First-principles data

Task: estimate the r2SCAN+D3(BJ) result for In2NP (P-6m2).
Answer: theoretical electronic band gap 0.00 eV

Q: What does DFT (PBE) give for AgCuAl2 (P2/m, No. 10) ((001) plane strained biaxially by -2.4%)?
A: The a-axis length is 4.519 Å, the lattice constant b is 2.830 Å, the c-axis length is 5.063 Å, the calculated density is 6.133 g/cm³, the mean nearest-neighbor separation is 2.666 Å and the d_min(Cu–first shell) is 2.666 Å.